Calculated properties

compound; space group; case; functional; remark; ⁷³Ge principal hyperfine coupling constant of smallest magnitude [MHz]; ⁷³Ge hyperfine principal value A2 (ordered by magnitude) [MHz]; largest-magnitude principal value of the ⁷³Ge hyperfine tensor [MHz]
diamond-cubic Ge; Fd-3m; interstitial Co, at the measured lattice, charge +1, spin 1, about Td symmetry, nucleus: Ge with 4 Ge at 2.45 Å, 4.69 Å from the atom with the most spin, mean of 12 alike; HSE06 hybrid DFT; the isotropic part lacks core polarization; -1.68; -1.70; -2.19
zinc-blende Si0.5Ge0.5; -; cobalt replacing silicon, an ordered alloy, charge -1, spin 1, about Cs symmetry, nucleus: Ge with 1 Co at 2.36 Å and 3 Si at 2.39 to 2.40 Å, 2.36 Å from the atom with the most spin; HSE06 hybrid DFT; the isotropic part lacks core polarization; -11.3; -11.7; -13.1
rutile GeO2; P42/mnm; Si on Ge's site next to a vacancy of O, charge +1, spin 1/2, about C2v symmetry, nucleus: Ge with 6 O at 1.88 to 1.93 Å, 3.41 Å from the atom with the most spin; HSE06 hybrid DFT; "this charge is never the stable one; the isotropic part lacks core polarization"; -37.8; -37.9; -42.3